{"formula": "TS1 (aqueous Si–Ge cleavage by OH⁻, Si(GeH3)(OH)2-GeH3 cluster model of SiGe)", "case": "no further explicit waters, etchant at 1 mol/L, associative path; at this point: Si-O forms and H transfer", "xc": "B3LYP-D4/C-PCM", "distance between the central Si and the leaving Ge [Å]": 2.393, "abs(ν_imag) [1/cm]": 188, "silicon–oxygen separation along the forming bond [Å]": 2.415, "entering group–reaction centre–leaving group angle [deg]": 83}
{"formula": "TS1 (aqueous Si–Ge cleavage by HF2⁻, Si(GeH3)(OH)2-GeH3 cluster model of SiGe)", "case": "2 further explicit waters, etchant at 1 mol/L, associative path; at this point: Si-F forms", "xc": "B3LYP-D4/C-PCM", "distance between the central Si and the leaving Ge [Å]": 2.390, "abs(ν_imag) [1/cm]": 92, "silicon–fluorine separation along the forming bond [Å]": 2.284, "entering group–reaction centre–leaving group angle [deg]": 78}
{"formula": "the second transition state in the aqueous cleavage of the Si-Ge bond of Si(GeH3)2(OH)-GeH3 (a cluster model of SiGe) by water (helped by NH3)", "case": "3 further explicit waters, etchant at 1 mol/L, direct path with no adduct; at this point: H transfer", "xc": "B3LYP-D4/C-PCM", "distance between the central Si and the leaving Ge [Å]": 4.077, "abs(ν_imag) [1/cm]": 1413}
{"formula": "TS3 of aqueous Si-Ge bond cleavage in Si(OH)3-GeH3 (a SiGe cluster model) by HF with H3O⁺", "case": "3 further explicit waters, etchant at 1 mol/L, its parts already together, associative path; at this point: 2 H transfers", "xc": "B3LYP-D4/C-PCM", "distance between the central Si and the leaving Ge [Å]": 4.058, "abs(ν_imag) [1/cm]": 719}
{"formula": "second intermediate in the aqueous cleavage of the Si-Ge bond of SiH2-Ge on an edge of a ten-atom cage cut from silicon and capped with H, as on a (100) face, with Si elsewhere (a cluster model of SiGe) by F⁻", "case": "3 further explicit waters, etchant at 1 mol/L, associative path; at this point: with the bond broken and a new group on the center", "xc": "B3LYP-D4/C-PCM", "distance between the central Si and the leaving Ge [Å]": 3.562, "new Si–F bond length [Å]": 1.666, "entering group–reaction centre–leaving group bond angle [deg]": 165}
{"formula": "second transition state in the aqueous oxidation of the Si-Ge bond of Si(OH)2-Ge on an edge of a ten-atom cage cut from silicon and capped with H, as on a (100) face, with Si elsewhere (a cluster model of SiGe) by HO2⁻", "case": "3 further explicit waters, etchant at 1 mol/L, multistep oxidation; at this point: Ge-O forms, Si-Ge breaks, O-O breaks and H transfer", "xc": "B3LYP-D4/C-PCM", "distance between the central Si and the leaving Ge [Å]": 2.856, "abs(ν_imag) [1/cm]": 312}
{"formula": "third transition state for cleavage of the Si–Ge bond in the SiGe cluster model SiH2(GeH3)-GeH3 by HF2⁻ in aqueous solution", "case": "4 further explicit waters, etchant at 1 mol/L, associative path; at this point: Si-F forms and 2 H transfers", "xc": "B3LYP-D4/C-PCM", "distance between the central Si and the leaving Ge [Å]": 4.654, "abs(ν_imag) [1/cm]": 162, "silicon–fluorine separation along the forming bond [Å]": 2.300, "entering group–reaction centre–leaving group angle [deg]": 92}
{"formula": "Si(OH)2F-GeH3 + H2O in water, first intermediate of Si-Ge bond hydrolysis (cluster model of SiGe)", "case": "3 further explicit waters, in pure water, associative path; at this point: adduct", "xc": "B3LYP-D4/C-PCM", "distance between the central Si and the leaving Ge [Å]": 2.403}
{"formula": "first saddle point for oxidation of the Si-Ge bond of Si(GeH3)(OH)2-GeH3, a cluster model of SiGe, by H2O2 in water", "case": "1 further explicit water, etchant at 1 mol/L, multistep oxidation; at this point: Si-O forms and 2 H transfers", "xc": "B3LYP-D4/C-PCM", "distance between the central Si and the leaving Ge [Å]": 2.485, "abs(ν_imag) [1/cm]": 230, "silicon–oxygen separation along the forming bond [Å]": 1.831, "entering group–reaction centre–leaving group angle [deg]": 174}
{"formula": "the third transition state in the aqueous cleavage of the Si-Ge bond of Si(OH)2F-GeH3 (a cluster model of SiGe) by HF2⁻", "case": "3 further explicit waters, etchant at 1 mol/L, associative path; at this point: 3 H transfers", "xc": "B3LYP-D4/C-PCM", "distance between the central Si and the leaving Ge [Å]": 4.129, "abs(ν_imag) [1/cm]": 1142}